r²SCAN+rVV10 gives RbCuRu2O6 (space group Cmcm) a formation enthalpy of -1.17 eV/atom.

r²SCAN gives AgAuP3 (space group C2/m) a formation enthalpy of -0.11 eV/atom.

r²SCAN gives Na2BaVSe4 (space group P-421c) a formation enthalpy of -1.41 eV/atom.

GGA-PBE gives Na2BaTiSe4 (space group Fddd) a formation enthalpy of -1.39 eV/atom.

GGA-PBE gives ZrMn6P4 (space group P-6m2) a formation enthalpy of -0.71 eV/atom.

GGA-PBE gives ScCo3Al2 (space group P-3m1) a formation enthalpy of -0.51 eV/atom.

HSE gives CsSnI3 (space group R-3) a formation enthalpy of -1.00 eV/atom.

r²SCAN predicts that Ni5Be2Al (space group P4/mmm) has a formation enthalpy of -0.43 eV/atom.

r²SCAN+rVV10 predicts that UAsTe (space group I4/mmm) has a formation enthalpy of -0.99 eV/atom.

HSEsol gives Cs2TiF6 (space group P-3m1) a formation enthalpy of -3.45 eV/atom.

r²SCAN gives RbPd3TlPb4 (space group P6/mmm) a formation enthalpy of -0.24 eV/atom.

r²SCAN gives OsBe2 (space group P-62m) a formation enthalpy of -0.33 eV/atom.

r²SCAN+D4 gives C12N8S2 (space group C2/m) a formation enthalpy of 0.43 eV/atom.

HSE predicts that Ba18Dy7Ga5O36 (space group P-3) has a formation enthalpy of -2.80 eV/atom.

HSE gives NaLiTiO3 (space group C2/m) a formation enthalpy of -2.62 eV/atom.

GGA-PBE predicts that Dy3Pt5Al (space group P-62m) has a formation enthalpy of -1.20 eV/atom.

r²SCAN gives NaPH2 (space group P42/mnm) a formation enthalpy of -0.22 eV/atom.

r²SCAN+rVV10 predicts that CaY2ThTe6 (space group Fdd2) has a formation enthalpy of -1.61 eV/atom.

r²SCAN+rVV10 gives Sr4AsS2 (space group Cmmm) a formation enthalpy of -1.82 eV/atom.

r²SCAN+rVV10 predicts that Cs3BAs2 (space group C2/c) has a formation enthalpy of -0.56 eV/atom.

r²SCAN predicts that BaCu2SiO4 (space group I4/mcm) has a formation enthalpy of -2.15 eV/atom.

r²SCAN gives Mn3GaH (space group P4mm) a formation enthalpy of -0.17 eV/atom.

r²SCAN gives LiYNiSi (space group F-43m) a formation enthalpy of -0.54 eV/atom.

r²SCAN+rVV10 predicts that cubic perovskite CsCdF3 (space group Pm-3m) has a formation enthalpy of -2.78 eV/atom.